| compound | space group | functional | ν of the strongest IR band [cm-1] | integrated molar absorption coefficient of the strongest IR band [km/mol] | sum of infrared (IR) band intensities [km/mol] | highest polar LO phonon frequency [cm-1] |
|---|---|---|---|---|---|---|
| AgTlS | Pnma | r²SCAN | 208 | 360 | 1005 | 265 |
| Bi3SbTe6 | R-3m | r²SCAN+rVV10 and r²SCAN | 70 | 3069 | 5649 | 150 |
| Na3BN2 | P21/c | r²SCAN | 1668 | 1070 | 2753 | 1730 |
| Dy4Te3S4 | C2/m | r²SCAN+rVV10 and r²SCAN | 246 | 1513 | 4131 | 328 |
| tetradymite-type Bi2Te2Se | - | r²SCAN+rVV10 and r²SCAN | 73 | 2060 | 2331 | 158 |
| LaO3 | Cmcm | r²SCAN and PBEsol | 975 | 618 | 3107 | 1029 |
| PtBaTeO6 | P312 | r²SCAN | 495 | 2763 | 4607 | 676 |
| Ba2NiF6 | I4/mmm | r²SCAN+U and HSE06 | 210 | 758 | 2014 | 521 |
| gamma-SnF2 | P41212 | r²SCAN | 370 | 291 | 1227 | 507 |
| Y2CaSe4 | Imma | r²SCAN+rVV10 and r²SCAN | 153 | 471 | 2344 | 264 |
| Ca(SCN)2·4H2O | P3_221 | r²SCAN+rVV10 and r²SCAN | 3574 | 1924 | 13470 | 3633 |
| LaSr3P3 | P2_13 | r²SCAN+rVV10 and r²SCAN | 153 | 1657 | 4580 | 297 |